First-principles data

Task: estimate the r2SCAN result for FeNiB2 (Amm2) (+2% uniaxial strain along [010]).
Answer: magnetic moment per atom 0.4 μB per atom

Task: estimate the r2SCAN result for MnFeNi4Pd2 (P-4m2).
Answer: magnetic moment per atom 1.3 μB per atom